Formula & Symmetry & Theory & Remark & net spin moment [μ_B/atom] \\
\hline
barium copper arsenide BaCu2As4 & No. 139 & r2SCAN+rVV10 & - & 0.00 \\
rubidium niobium oxide RbNb2O4 & No. 35 & r²SCAN & - & 0.07 \\
VHg3O2F6 & No. 166 & r2SCAN+U+rVV10 & the magnetic order is undecided & 0.08 \\
thallium copper selenide TlCu3Se2 & No. 12 & r²SCAN & - & 0.00 \\
Tl3SeF & P21/m & r²SCAN & - & 0.00 \\
K2C2O5 & P21 & r²SCAN & - & 0.00 \\
Cu2CoMnS4 & P-421m & r²SCAN & - & 0.00 \\
Au3Cs2S2Cl & No. 166 & PBE & - & 0.00 \\